| Formula | Theory | Remark | Longest intra-adsorbate Ti-O bond length [Å] | C–O bond distance in the adsorbate [Å] |
|---|---|---|---|---|
| Ti(CH3CH(CH3)O)(CH3C(CH3)O) adsorbed on Si/Ti-terminated Ti5Si3(0001) | rev-vdW-DF2 | the program warned about an electronic state | 2.04 | 1.45 |